Calculated properties

According to r2SCAN+rVV10, BaAl2Br8 (P2/c) has a me* (3° from [001]) of 0.34 m_0, a me*[010] of 0.50 m_0 and a me* at 3° from the (100) plane normal of 0.89 m_0.

According to DFT (r2SCAN), Ti4SiP (P4/mcc) has a n(Ti 3d) per atom summed over filled states of 3.0, a DOS-weighted average of E − EF over occupied Ti 3d states of -1.56 eV, a n(Si 3p) per atom summed over filled states of 3.1, a DOS-weighted average of E − EF over occupied Si 3p states of -3.57 eV, a n(P 3p) per atom summed over filled states of 3.7 and a DOS-weighted average of E − EF over occupied P 3p states of -4.83 eV.

According to DFT (r2SCAN), Ca7Ag2Au2 (Imm2) has a n(Ag 4d) per atom summed over filled states of 9.9, a DOS-weighted average of E − EF over occupied Ag 4d states of -5.12 eV, a n(Au 5d) per atom summed over filled states of 9.9 and a DOS-weighted average of E − EF over occupied Au 5d states of -4.85 eV.

At the r2SCAN shifted to the HSE06 gap+SOC level, BiMgAtO6 (P312) shows an index of refraction at 589 nm for light polarized perpendicular to the c-axis of 2.56 and a refractive index at 589 nm for light polarized along c of 2.39.

According to DFT (r2SCAN), Sr2TiPt4Sn3 (P-4m2) has a Pt–Sn nearest-neighbor distance of 2.64 angstrom, a Ti–Pt nearest-neighbor distance of 2.66 angstrom and a Sr–Sn nearest-neighbor distance of 3.47 angstrom.

At the r2SCAN+rVV10 level, C24H32N6O2S4 (P-1) shows a me* at 2° from a of 1.7 m_0 and a conduction-band effective mass at 7° to the b direction of 31 m_0.

According to DFT (r2SCAN), TiNbMoCo (F-43m) has an ε1 at 633 nm of 10 and an absorptive part ε2 of the complex permittivity for 633 nm light of 36.

At the DFT (r2SCAN) level, SrSbTeO6 (P-31c) shows a Sb–O nearest-neighbor distance of 2.00 angstrom, a Te–O nearest-neighbor distance of 2.06 angstrom and a Sr–O nearest-neighbor distance of 2.57 angstrom.

According to r2SCAN+rVV10, K2CeSc2Se6 (C2/m) has a ratio of bulk to shear moduli (K/G) of 1.71, a vl of 3.90 km s⁻¹, a transverse sound velocity of 2.23 km s⁻¹, an average speed of sound of 2.48 km s⁻¹, a Debye temperature of 240 K and a minimum lattice thermal conductivity of 0.49 W m-1 K-1.

According to DFT (r2SCAN), ZrTaGa (Ima2) has a Zr 4d partial density of states at the Fermi level per eV per Zr atom of 0.52, a Ta 5d partial density of states at the Fermi level per eV per Ta atom of 0.50, a Ga 4s partial density of states at the Fermi level per eV per Ga atom of 0.008 and a Ga 4p partial density of states at the Fermi level per eV per Ga atom of 0.12.

According to r2SCAN+U, cubic perovskite strontium ferrate(IV) has a CIELAB lightness L* of 56, a redness (a*) of 1, a b* value of -13 and a CIELAB chroma C* of 14.

At the DFT (r2SCAN) level, CoPdGa2 (P4/mmm) shows a Co-site Vzz of 0.27 ×10²¹ V/m², an asymmetry parameter of the electric field gradient at Co of 0.00, a magnitude of the Co quadrupole coupling constant of 2.76 MHz, a Co NQR frequency ν_NQR (highest line) of 0.591 MHz, a Pd-site Vzz of -0.46 ×10²¹ V/m² and an asymmetry parameter of the electric field gradient at Pd of 0.00.